* YAuO3 (space group #57): HSE06 computed least direct gap 3.77 eV, computed band gap with spin-orbit coupling 3.74 eV
* RbSbB2O6 (space group #31): HSE06 computed least direct gap 5.30 eV, computed band gap with spin-orbit coupling 4.83 eV, density 4.01 g/cm³, energy above competing phases 27 meV/atom